Calculated properties

Formula  System  Theory  Remark  Kinetic energy of the projectile at t = 19.6 fs [eV]  Kinetic energy of the projectile at t = 24.7 fs [eV]  Kinetic energy of the projectile at t = 66.2 fs [eV]  Kinetic energy of the projectile at t = 154 fs [eV]  Kinetic energy of the projectile at t = 212.4 fs [eV]  Kinetic energy of the projectile at t = 293.4 fs [eV]
Br-terminated Si(100)-(2×1) (one Br per dimer atom)  one impact of a neutral 75 eV Ar atom, 0° incidence (along the normal), aimed 0.1 Å from the top Si atom, passing an Br 2.1 Å above the top at 0.77 Å and an Si at the top at 0.10 Å, slab temperature 0 K, depths from the uppermost host atom, positive into the slab  r2SCAN molecular dynamics  the total energy wasn't well conserved; one trajectory, not a mean  29.81  35.61  7.56  3.97  3.35  3.52